DFT results

At the ωB97X-D3(BJ) level, gaseous CH2=CF (name: 1-fluorovinyl radical) shows a C-F bond length of 1.310 Å, a C-C distance of 1.311 Å, a shortest C-H bond length of 1.081 Å and a longest C-H bond length of 1.087 Å.
At the ωB97X-D3(BJ) level, gaseous PhCF3 (name: trifluoromethylbenzene) shows a C-F bond length of 1.350 Å, a shortest C-C bond length of 1.396 Å, a longest C-C bond length of 1.511 Å and a C-H bond length of 1.093 Å.